Calculated properties

According to DFT-r2SCAN, a (110) slab of hafnium palladium nitride Hf2PdN (P4/nmm, tetragonal) has a surface energy per unit area of 1.53 J/m². At the DFT-r2SCAN level, Zn4Be3Si3O12(110) surface (P-43n, cubic) shows a surface energy per unit area of 1.19 J/m². According to DFT-r2SCAN, A15 Mo3Os(110) surface has a surface energy per unit area of 3.19 J/m². At the r²SCAN+rVV10 level, a (102) slab of erbium rhodium silicide Er2RhSi3 (Fmmm, orthorhombic) shows a surface energy per unit area of 1.63 J/m².